the study of a defect (r2SCAN, against HSE06's band edges) predicts that interstitial N in GaAlAsP in R3m has an energy of formation of the defect with the Fermi energy at the gap centre, in the growth limit that favours it of 3.40 eV and a formation energy of the interstitial with the Fermi level at midgap, referenced to the pure element of 1.48 eV.
r2SCAN predicts that the (021) face of W2N3 (ditungsten trinitride) in #8 has a surface energy of 2.52 J m-2.
r2SCAN+rVV10 gives ZnZr6N4 in Cmcm a cell volume per atom of 14.2 Å³ per atom.
r2SCAN gives Rh3Mg in #44 a formation energy of -0.27 eV atom⁻¹.